r2SCAN run on Fe2ZrGa (space group Pmma) finished: Drude plasma frequency = 2.57 eV, root-mean-square Fermi velocity = 2.69 ×10⁵ m/s, bulk resistivity × electron mean free path = 22.2 ×10⁻¹⁶ Ω m², lowest Drude plasma frequency = 1.46 eV, Drude plasma energy (maximum over directions) = 3.35 eV, figure of merit ρλ along the optimal transport axis = 13.7 ×10⁻¹⁶ Ω m²
r2SCAN run on Pd₆Ag₅Sn (space group No. 10) finished: Drude plasma frequency = 5.01 eV, root-mean-square Fermi velocity = 8.14 ×10⁵ m/s, bulk resistivity × electron mean free path = 16.5 ×10⁻¹⁶ Ω m², lowest Drude plasma frequency = 4.61 eV, Drude plasma energy (maximum over directions) = 5.70 eV, figure of merit ρλ along the optimal transport axis = 13.1 ×10⁻¹⁶ Ω m²
r²SCAN+rVV10 run on Fr₂NaMnAs₂ (space group No. 72) finished: Drude plasma frequency = 1.34 eV, root-mean-square Fermi velocity = 3.23 ×10⁵ m/s, bulk resistivity × electron mean free path = 94.3 ×10⁻¹⁶ Ω m², lowest Drude plasma frequency = 0.61 eV, Drude plasma energy (maximum over directions) = 1.96 eV, figure of merit ρλ along the optimal transport axis = 46.8 ×10⁻¹⁶ Ω m²
r2SCAN run on Mg₆RhPt₂ (space group No. 164) finished: Drude plasma frequency = 5.11 eV, root-mean-square Fermi velocity = 6.19 ×10⁵ m/s, bulk resistivity × electron mean free path = 13.5 ×10⁻¹⁶ Ω m², lowest Drude plasma frequency = 4.86 eV, Drude plasma energy (maximum over directions) = 5.24 eV, figure of merit ρλ along the optimal transport axis = 13.3 ×10⁻¹⁶ Ω m²